Crystal & Space group & Functional & Result \\
\hline
H6 Na2 O6 Ru1 & P-3, trigonal & r2SCAN+rVV10 & mean Bader charge (Na) 0.89 e; mean Bader charge (Ru) 1.91 e; mean Bader charge (O) -1.20 e; mean Bader charge (H) 0.58 e \\
TaNi12Ge3 & P4/mmm & r2SCAN & mean Bader charge (Ta) 1.37 e; mean Bader charge (Ni) -0.16 e; mean Bader charge (Ge) 0.19 e \\
Cl8 Co2 Tl3 & C2/m, monoclinic & r2SCAN+U+rVV10 & mean Bader charge (Tl) 0.82 e; mean Bader charge (Co) 1.28 e; mean Bader charge (Cl) -0.63 e \\
SeS2 & C2 & r2SCAN+rVV10 & mean Bader charge (Se) 0.25 e; mean Bader charge (S) -0.12 e \\
Ag1 Cs2 F6 & I4/mmm, tetragonal & r2SCAN & mean Bader charge (Cs) 0.94 e; mean Bader charge (Ag) 1.76 e; mean Bader charge (F) -0.61 e \\
Cs1 Fe1 O4 & Pnma, orthorhombic & r2SCAN+U & mean Bader charge (Cs) 0.94 e; mean Bader charge (Fe) 1.89 e; mean Bader charge (O) -0.71 e \\
Gd1 K1 Na1 O5 Ta1 & P4/nmm, tetragonal & r2SCAN & mean Bader charge (K) 0.85 e; mean Bader charge (Na) 0.87 e; mean Bader charge (Gd) 2.20 e; mean Bader charge (Ta) 2.83 e; mean Bader charge (O) -1.35 e \\
La1 P2 Pt2 & I4/mmm, tetragonal & r2SCAN & mean Bader charge (La) 1.70 e; mean Bader charge (Pt) -0.60 e; mean Bader charge (P) -0.25 e \\
Ga5 Ru6 Zn1 & Cmmm, orthorhombic & r2SCAN & mean Bader charge (Ru) -0.51 e; mean Bader charge (Zn) 0.40 e; mean Bader charge (Ga) 0.54 e \\
Ba2 Ir1 Pt1 Sr6 & Fm-3m, cubic & r2SCAN & mean Bader charge (Ir) -2.93 e; mean Bader charge (Pt) -2.48 e \\
Sr2TiSnO6 & Fm-3m & r2SCAN & mean Bader charge (Sr) 1.64 e; mean Bader charge (Ti) 2.36 e; mean Bader charge (Sn) 2.59 e; mean Bader charge (O) -1.37 e \\
ordered Hf0.5Ti0.5Si & Pmc2_1, orthorhombic & r2SCAN & mean Bader charge (Hf) 1.35 e; mean Bader charge (Ti) 1.26 e; mean Bader charge (Si) -1.31 e \\
Ag2 As2 Ba1 Sr1 & P-3m1, trigonal & r2SCAN+rVV10 & mean Bader charge (Ba) 1.33 e; mean Bader charge (Sr) 1.44 e; mean Bader charge (Ag) -0.23 e; mean Bader charge (As) -1.15 e \\
Ag1 Ru1 Ti4 & P4/mmm, tetragonal & r2SCAN & mean Bader charge (Ti) 0.68 e; mean Bader charge (Ru) -1.69 e; mean Bader charge (Ag) -1.03 e \\
hexagonal LaBr3 & - & r2SCAN+rVV10 & mean Bader charge (La) 2.02 e; mean Bader charge (Br) -0.67 e \\
Hg3PCl3 & P-3m1 & r2SCAN+rVV10 & mean Bader charge (Hg) 0.59 e; mean Bader charge (P) -0.08 e; mean Bader charge (Cl) -0.57 e \\
LiFeAlH6 & P63 & r2SCAN & mean Bader charge (Li) 0.89 e; mean Bader charge (Fe) 0.32 e; mean Bader charge (Al) 2.36 e; mean Bader charge (H) -0.59 e \\
Ca2CuZn3Al4 & P-4m2 & r2SCAN & mean Bader charge (Ca) 1.38 e; mean Bader charge (Cu) -1.26 e; mean Bader charge (Zn) -1.51 e; mean Bader charge (Al) 0.76 e \\
Ba1 Rh1 & R-3m, rhombohedral & r2SCAN+rVV10 & mean Bader charge (Ba) 0.86 e; mean Bader charge (Rh) -0.86 e \\
In9 Ir4 Y11 & Cmmm, orthorhombic & r2SCAN & mean Bader charge (Y) 1.55 e; mean Bader charge (Ir) -2.02 e; mean Bader charge (In) -0.99 e \\
Nb & Fddd, orthorhombic & r2SCAN & mean Bader charge (Nb) 0.00 e \\
Ca1 Ge2 N4 Yb1 & I-4, tetragonal & r2SCAN & mean Bader charge (Ca) 1.47 e; mean Bader charge (Yb) 1.52 e; mean Bader charge (Ge) 1.99 e; mean Bader charge (N) -1.74 e \\
Co2 Nb2 Pt1 & P4/mbm, tetragonal & r2SCAN & mean Bader charge (Nb) 1.28 e; mean Bader charge (Co) -0.73 e; mean Bader charge (Pt) -1.10 e \\
F6 Ge1 H10 N4 & P2_1/c, monoclinic & r2SCAN+rVV10 & mean Bader charge (Ge) 2.78 e; mean Bader charge (N) -0.76 e; mean Bader charge (H) 0.48 e; mean Bader charge (F) -0.76 e \\